Formula & Space group & Case & Functional & Remark & Result \\
\hline
bare Pt(111) & - & surface Pt atom (bonded to 9 Pt, and to Al of the adsorbate; 0.1 Å above the adsorbate-free surface's top heavy atom; one of 2 alike) beside the adsorbed product of the step AlMe2(OiPr) → AlMe(OiPr)* + Me*, coverage 0.94 per nm² & r²SCAN on r²SCAN+rVV10 geometries & the program warned about the relaxation's electronic state; the product may have lower forms & net Bader charge of the platinum atom in the ground state -0.46 e; Bader charge of Pt with the core hole (hole charge included) -0.34 e \\
added Pt atom in a-SiCN:H (H content 39 at.%) & - & charge +2, mean over cells' lowest sites & DFT (r2SCAN) & the glass is a bond-switching model & Pt Bader charge -0.20 e; total magnetic moment 0.0 μB \\
orthorhombic molybdenum mononitride (MoN) & Pnma, no. 62 & one extra Pt atom, having taken the site of one N, which it pushed off & DFT (r2SCAN) & - & net Bader charge of platinum -0.91 e; Pt magnetic moment 0 μB; trace of the relaxation volume tensor 24.7 Å³; shortest Pt-Mo interatomic distance 2.40 angstrom; shortest Pt-N interatomic distance 2.72 angstrom \\
Pt interstitial in hydrogenated amorphous silicon nitride (a-SiN:H, 20 at.% H) & - & charge +1, mean over cells' lowest sites & DFT (r2SCAN) & the glass is a bond-switching model & Pt Bader charge -0.59 e; total magnetic moment 1 μB \\
cubic nickel disilicide (NiSi$_{2}$) & Fm-3m, no. 225 & platinum diffusion by exchange with a vacancy, on Si's site, paired with a vacancy of Si & DFT (r2SCAN) & - & Bader charge on Pt at the saddle point -2.48 e; magnetic moment of Pt at the transition state 0 μB; defect relaxation volume in the saddle-point configuration -2.1 Å³; nearest platinum-silicon distance at the transition state 2.29 angstrom; nearest platinum-nickel distance at the transition state 2.63 angstrom \\
orthorhombic rhodium monosilicide (RhSi) & Pnma, no. 62 & substitutional platinum on the rhodium site & DFT (r2SCAN) & - & net Bader charge of platinum -1.26 e; Pt magnetic moment 0 μB; trace of the relaxation volume tensor 2.2 Å³; shortest Pt-Si interatomic distance 2.44 angstrom; shortest Pt-Rh interatomic distance 2.82 angstrom \\